DFT results

At the r2SCAN level, Al on Y's site next to Zr on Y's site in cubic Y2O3 [Ia-3] (charge -1, on the Y site with 6 O at 2.25 to 2.33 Å, atom: Al with 3 O at 1.82 to 1.86 Å and 2 Y at 2.98 to 2.99 Å, part of the defect) shows a net Bader charge on Al in the ground state of 1.39 e. At the r2SCAN level, Al on Hf's site next to Ba on Hf's site in monoclinic HfO2 [P21/c] (charge -3, atom: Al with 5 O at 1.78 to 2.01 Å, part of the defect) shows a net Bader charge on Al in the ground state of 2.51 e. According to r2SCAN, an Al atom occupying a N lattice site in tantalum nitride (TaN) [#189] has a net Bader charge of aluminum of 1.41 e, an Al site moment, m(Al) of 0 μ_B, an Ω_rel of 14.6 Å3, a shortest Al-Ta interatomic distance of 2.29 Å and a shortest Al-N interatomic distance of 2.84 Å. At the r²SCAN on r²SCAN+rVV10 geometries level, an Al atom (bonded to 3 Cl, and to 2 O of the surface) of intact adsorbed AlCl3 on hydroxylated monoclinic ZrO2(-111), with 4.5 bridging OH per nm² (coverage 0.75 per nm²) (remark: a bond of the surface opens) shows a net Bader charge of the aluminum atom in the ground state of 2.45 e, a Bader charge on Al in the core-hole state, including the charge of the hole of 2.69 e and a Bader electrons gained by the adsorbate upon core-hole creation (overestimates the charge transfer) of 0.30.